Simulation summary

At the r²SCAN level, AgGa3As2Te2 (space group P-4m2) shows a formation energy from the elements of -0.4 eV per atom.
At the r2SCAN+D4 level, C14H8Se2 (space group P2_1/c) shows a formation energy from the elements of 0.0 eV per atom.